PET-OMat-S (machine-learned potential) run on CsS2Sc (R-3m) (remark: without LO-TO splitting) finished: highest Γ-point phonon frequency = 307 cm-1
HSE06 run on NiPdSn (P4/nmm) (remark: without LO-TO splitting) finished: highest Γ-point phonon frequency = 242 cm-1
r2SCAN+D3(BJ) run on As4Se3 (tetraarsenic triselenide) (R-3m) (remark: without LO-TO splitting) finished: highest Γ-point phonon frequency = 287 cm-1
PBEsol run on S3SnSr (R-3c), on the lattice of BaSnS3 (remark: without LO-TO splitting) finished: highest Γ-point phonon frequency = 311 cm-1
HSE06 run on pyrochlore scandium disilicate, at 8 GPa (remark: without LO-TO splitting) finished: highest Γ-point phonon frequency = 922 cm-1
PET-MAD-S 1.6 (machine-learned potential) run on ordered Mg0.2Cd0.2Hg0.6S (R3m), -4.5% biaxial strain in the (10-10) plane, other dimensions held (remark: without LO-TO splitting) finished: highest Γ-point phonon frequency = 397 cm-1
PBEsol run on Ga2In2N3As (Cm) (remark: without LO-TO splitting) finished: highest Γ-point phonon frequency = 509 cm-1
PBEsol run on tetragonal lanthanum fluoride selenide (remark: without LO-TO splitting) finished: highest Γ-point phonon frequency = 290 cm-1